Simulation summary

Calculations on gaseous CrCp(CO)(NO)⁻ (doublet, anion of: carbonyl(cyclopentadienyl)(nitrosyl)chromium) with ωB97X-D3(BJ) yield a smallest chromium–carbon internuclear separation (central atom to ligand) of 1.846 Å, a longest Cr–C distance from the central atom to a ligand of 2.267 Å, a r(Cr-N) of 1.703 Å, a C–Cr–Cp bond angle of 125 °, a carbon–chromium–nitrogen angle of 95 ° and a Cp–Cr–N bond angle of 140 °.
With ωB97X-D3(BJ), we obtain for gaseous Cr(CO)4(NMe3)⁻ (doublet, anion of: tetracarbonyl(trimethylamine)chromium) a smallest chromium–carbon internuclear separation (central atom to ligand) of 1.808 Å, a longest Cr–C distance from the central atom to a ligand of 1.868 Å, a r(Cr-N) of 2.249 Å, a minimum C-Cr-C angle of 85 °, a maximum C-Cr-C angle of 158 ° and a smallest angle between Cr–C and Cr–N bonds at the same Cr atom of 93 °.